Ti2CuAl [Pmmm, no. 47] by LDA (remark: doubtful: it includes the strain energy of another functional's geometry) → ΔH_f -0.2 eV per atom
Sr2Mg2MnF10 [C2/m, no. 12] by PBE+U → ΔH_f -3.8 eV per atom